{"formula": "Pt6 Sb1 Y1", "sg": "P4/mmm, no. 123", "xc": "MACE-MPA-0 (machine-learned potential)", "cell volume per atom [Å^3/atom]": 17.3}
{"formula": "Al1 Au3", "sg": "Pm-3m, no. 221", "xc": "PBEsol", "cell volume per atom [Å^3/atom]": 16.5}
{"formula": "AlPt2Ga", "sg": "I4/mmm", "xc": "mBEEF", "cell volume per atom [Å^3/atom]": 14.2}
{"formula": "C3 Mo1 Si2", "sg": "P3m1, no. 156", "xc": "optB88-vdW", "cell volume per atom [Å^3/atom]": 11.3}
{"formula": "Ag1 Al3 In1", "sg": "I4mm, no. 107", "xc": "BEEF-vdW", "cell volume per atom [Å^3/atom]": 20.3}
{"formula": "CaSn2S3", "sg": "I4/mmm", "xc": "PET-OMAD-S (machine-learned potential)", "cell volume per atom [Å^3/atom]": 23.4}
{"formula": "Cd1 Mg2 S1 Se2", "sg": "Imm2, no. 44", "xc": "PET-MAD-S 1.6+D3(BJ) (machine-learned potential)", "cell volume per atom [Å^3/atom]": 25.4}
{"formula": "Ag3As11", "sg": "Cm", "case": "+2% biaxial strain in the (001) plane", "xc": "MACE-MPA-0 (machine-learned potential)", "cell volume per atom [Å^3/atom]": 26.3}
{"formula": "Cd2Ge", "sg": "Fm-3m", "xc": "WC", "cell volume per atom [Å^3/atom]": 22.7}
{"formula": "O3 Pd1 Sr1", "sg": "P6_322, no. 182", "xc": "r2SCAN+D3(BJ)", "cell volume per atom [Å^3/atom]": 15.0}
{"formula": "Be3Hg2Se3Te2", "sg": "Cm", "xc": "r2SCAN", "cell volume per atom [Å^3/atom]": 23.6}
{"formula": "Pb2 S1 Se2 Sn1", "sg": "P-3m1, no. 164", "xc": "TPSSh", "cell volume per atom [Å^3/atom]": 27.8}
{"formula": "Hf1 Mn1 Pd1 Rh1", "sg": "F-43m, no. 216", "xc": "PET-OMat-S (machine-learned potential)", "cell volume per atom [Å^3/atom]": 16.2}
{"formula": "Ga4BAs5", "sg": "I-4m2", "xc": "HSE06", "cell volume per atom [Å^3/atom]": 20.9}
{"formula": "Al1 Mo2", "sg": "P6_3/mmc, no. 194", "xc": "PBEsol", "cell volume per atom [Å^3/atom]": 15.0}
{"formula": "Ge4 Hf3 Nb1 Ta4", "sg": "Amm2, no. 38", "xc": "PBEsol", "cell volume per atom [Å^3/atom]": 17.6}